First-principles data

r²SCAN+rVV10 run on AgK2RbO [P4/mmm] finished: E_form = -0.6 eV per atom
r²SCAN+U+rVV10 run on MnHg2KBr8 [P-1] finished: E_form = -0.9 eV per atom
DFT (r2SCAN) run on NiEuGe [P2_1/c] finished: E_form = -0.6 eV per atom
DFT (r2SCAN) run on Mn5WTa4 [P4/mmm] finished: E_form = 0.0 eV per atom
DFT (r2SCAN) run on Al4ZnPt3Y2 [P-4m2] finished: E_form = -1.0 eV per atom
DFT (r2SCAN) run on ordered Au2Ga0.5Al0.5 [P4/mmm] finished: E_form = -0.2 eV per atom
DFT (r2SCAN) run on MgCa3 [P6_3/mmc] finished: E_form = 0.0 eV per atom
r²SCAN+U run on Cr2RbF7 [P2/m] finished: E_form = -3.0 eV per atom
DFT (r2SCAN) run on thallium hexafluorogermanate (Tl2GeF6) [P-3m1] finished: E_form = -2.5 eV per atom
DFT (r2SCAN) run on Al3PdLa [I4mm] finished: E_form = -0.7 eV per atom
DFT (r2SCAN) run on Dy2CF2 [P-3m1] finished: E_form = -2.7 eV per atom
DFT (r2SCAN) run on Y6RhSe5 [C2/m] finished: E_form = -1.9 eV per atom
DFT (r2SCAN) run on Sn3Ga4InBa2 [P-4m2] finished: E_form = -0.4 eV per atom
DFT (r2SCAN) run on InAgF4 [C2/c] finished: E_form = -2.2 eV per atom
r²SCAN+rVV10 run on ThFr2Po3 [C2/m] finished: E_form = -1.2 eV per atom
r²SCAN+rVV10 run on SrBa2Te2 [P4/mbm] finished: E_form = -1.6 eV per atom
DFT (r2SCAN) run on V4TiTlS8 [C2/m] finished: E_form = -1.2 eV per atom
DFT (r2SCAN) run on bismuth sulphate (Bi2(SO4)3) [P2_1/c] finished: E_form = -1.4 eV per atom [experiment: Bi2(SO4)3 (phase not stated): formation enthalpy -2544.3 kJ/mol (298 K)]
DFT (r2SCAN) run on AuIrCa2N [P4/mmm] finished: E_form = -0.8 eV per atom
r²SCAN+rVV10 run on PbTeS3 [Pnma] finished: E_form = -0.3 eV per atom
r²SCAN+rVV10 run on PaAgKSe3 [Cmcm] finished: E_form = -1.3 eV per atom
DFT (r2SCAN) run on Y2MnO2Se2 [Cmc21] finished: E_form = -2.7 eV per atom
DFT (r2SCAN) run on Tc2C [P6_3/mmc] finished: E_form = -0.1 eV per atom
DFT (r2SCAN) run on Sc5CoRh2 [Pbam] finished: E_form = -0.6 eV per atom